Calculated properties

When Cl adatom on Mo(110) precovered with 7.1 Cl atoms per nm² (1.12 nm² cell) is calculated with rev-vdW-DF2 (remark: the layer rearranges into a higher form than its reference, and a lower one may exist), the Bader charge on the adsorbate (net) is -0.57 e, the adsorbate-induced work function change is -0.04 eV and the highest harmonic vibrational frequency of the adsorbate is 248 1/cm. When a single Rh adatom at an A-type step on Rh(111) with Mn in every other edge site is calculated with RPBE (remark: the adatom is metastable, as it's lower once it enters or rearranges the surface; the added element's arrangement is assumed), the adsorption energy difference between the foot of the step and the terrace (step minus terrace, negative if the step is favored) is -1.030 eV. We ran HSE06 on a gadolinium-for-silicon substitution in alpha-silicon nitride (on the 6c site with 4 N neighbours at a mean 1.74 Å) (remark: the host's gap may be too narrow; not checked against measurements; 4f levels left out) and found that its (-/+) charge transition level above the VBM is 1.84 eV and its (-/+) charge transition level below the CBM is 4.29 eV. We ran optB88-vdW//rev-vdW-DF2 on H adatom layer on the (110) face of tungsten (1.14 nm² cell) and found that its E_f per adsorbate at 0.9 nm⁻² (average, referenced to H₂(g)) is -0.68 eV, its E_f per adsorbate at 2.6 nm⁻² (average, referenced to H₂(g)) is -0.72 eV, its E_f per adsorbate at 5.3 nm⁻² (average, referenced to H₂(g)) is -0.71 eV, its E_f per adsorbate at 7.9 nm⁻² (average, referenced to H₂(g)) is -0.70 eV, its E_f per adsorbate at 10.5 nm⁻² (average, referenced to H₂(g)) is -0.70 eV and its E_f per adsorbate at 14.1 nm⁻² (average, referenced to H₂(g)) is -0.67 eV. We ran PBE0-D3(BJ)//ωB97X-D3(BJ) on the gas-phase dissociation AlMe(dmae) → AlMe + dmae (dmae: 2-dimethylaminoethoxo) (remark: not checked against measurements) and found that its bond dissociation energy D_0 is 3.96 eV. We ran scalar-relativistic r2SCAN on a pair of neutral Be and Re atoms in vacuum (lowest electronic state found, classical scattering by the repulsive part of the potential, Re striking Be at rest, by laboratory energy) (remark: not checked against measurements) and found that its Sn at 2166 eV is 450 eV Å², its Sn at 6499 eV is 763 eV Å², its Sn at 21662 eV is 1190 eV Å² and its Sn at 64985 eV is 1580 eV Å². When a free-standing (110) slab of polar orthorhombic (Pca21) ZrO₂ with 8 cation layers (polar axis c, with 3 × (O replaced by NH) on each face per 37 Å² cell) is calculated with r2SCAN+rVV10 (remark: not checked against measurements; sensitive to the arrangement of H), the mean nearest-neighbor cation–anion distance in cation layer 7 from the face with higher E_vac is 2.131 Å and the mean nearest-neighbor cation–anion distance in cation layer 8 from the face with higher E_vac is 2.146 Å. We ran ωB97M-V/C-PCM//B3LYP-D4 on the aqueous cleavage of the Si-O bond of Si(CH3)2-O in the ring Si(CH3)2O(SiH2O)2 (a cluster model of a low-k organosilicate) by water (3 further explicit waters, in pure water, direct path with no adduct) (remark: this method missed its lab check; the change with temperature is unreliable) and found that its per-bond log10 TST rate (rate in s⁻¹) in water alone at T = 80 °C is -9.6 and its per-bond log10 TST rate (rate in s⁻¹) in water alone at T = 160 °C is -7.0. We ran HSE06 on r2SCAN geometries on a Zn atom (bonded to 4 O; 3.75 Å from the defect) at an O vacancy holding one H (charge -1; as H on metal; the missing O was bonded to 2 In and 1 Ga; nearest metals In at 1.9 Å, Ga at 1.9 Å, In at 2.1 Å, Zn at 3.9 Å and Zn at 3.9 Å) in low-density non-crystalline InGaZnO₄ (mass density 5.53 g/cm³) (remark: such values missed their lab check; a learned potential made the glass; metals trap two of the electrons, and in HSE06 such forms are almost never as stable as charge +1) and found that its C_Q(⁶⁷Zn) is -27.5 MHz. When an O atom (neighbours In at 2.12 Å (which has 5 O), In at 2.14 Å (5 O), In at 2.16 Å (6 O), In at 2.34 Å (7 O)) in amorphous indium-gallium oxide (3:1 In:Ga) (defect-free, quenched sample 1, 1 eV broadening, energy scale calibrated to ZnO's measured peak) is calculated with r2SCAN with a full core hole (remark: such values missed their lab check; a learned potential made the glass), the O K-edge absorption threshold (taken at a cross-section of 0.25 Mb) is 531.58 eV, the E_centroid (O K-edge XAS, 528–548 eV) is 538.43 eV, the energy position of peak 1 of 3 in the O K-edge X-ray absorption near-edge structure is 533.5 eV, the O K-edge absorption peak energy (2nd of 3 peaks) is 536.7 eV and the O K-edge XAS peak energy E_peak (3rd of 3) is 539.3 eV. When Pd adatom on freestanding pristine 1H-WSe₂ monolayer, biaxially stretched by 4% is calculated with rev-vdW-DF2 on r2SCAN+rVV10 geometries (remark: not checked against measurements), the barrier to cross the sheet from its landing position is 2.22 eV. We ran one-shot HSE06 on r2SCAN+rVV10 orbitals and geometries on a free-standing (001) slab of polar orthorhombic (Pca21) Hf₀.₅Zr₀.₅O₂ with 6 cation layers (polar axis c, Hf and Zr in alternate planes, with 1 H2O taken up on each face and 1 × (H⁺ taken off on the positive face and H⁺ added on the negative face) per 26 Å² cell) (remark: not checked against measurements; sensitive to the arrangement of H; the k-mesh can miss a band edge) and found that its χ (bulk CBM, P⁺ surface) is 1.78 eV and its electron affinity of the P− face measured from the bulk EC is 0.69 eV.